Crystal; Space group; Theory; Remark; ΔE_mix vs. Imma VCr and Imma VFe [meV/atom]
FeCrV2; No. 5; r²SCAN; doubtful: the cell and its end members may not have kept one structure; 64.58